1. Sc4Pt2Zn [R-3m], Ti substituting for Sc (11-fold site), 1 in 16: BEEF-vdW energy of substitution 0.94 eV
2. hexagonal GaInNb4B2 [P-6m2], lead substituting for indium (Pb_In), sublattice concentration 1/4: r2SCAN+rVV10 energy of substitution 0.31 eV
3. tetragonal HfScSb [P4/nmm], neutral interstitial scandium (Sc_i), 24-atom host supercell: r2SCAN+SOC N(E) within ~0.4 eV of E_F 0.787 states/eV per atom
4. trigonal AlCo2Si2 [P-3m1], copper substituting for cobalt (Cu_Co), sublattice concentration 1/12: HSEsol N(E) within ~0.4 eV of E_F 0.185 states/eV per atom
5. monoclinic ordered AlP0.25As0.75 [Pm], neutral phosphorus-site vacancy (V_P), 32-atom host supercell: HSE computed widest band gap in the vicinity of the Fermi level 0.816 eV, computed ε(lowest unoccupied) − ε(highest occupied) 0.440 eV, total magnetic moment per cell 1 μB, max. atomic spin moment m_s 0.088 μB
6. 6R-tantalum diselenide: optPBE-vdW N(E) within ~0.4 eV of E_F 0.562 states/eV per atom
7. hexagonal In3AuPt2La3 [P-62m]: r²SCAN mean atomic volume 24.4 Å3/atom
8. tetragonal TaAs (tantalum arsenide) [I4_1md], indium substituting for tantalum (In_Ta), sublattice concentration 1/18: GGA-PBEsol energy of substitution 3.47 eV